First-principles data

Crystal	System	Method	Calculated bandgap used in the calculation (negative if the bands overlap) [eV]
FeSi-type CoSi	temperature: 300, doping: 20	r2SCAN	-0.21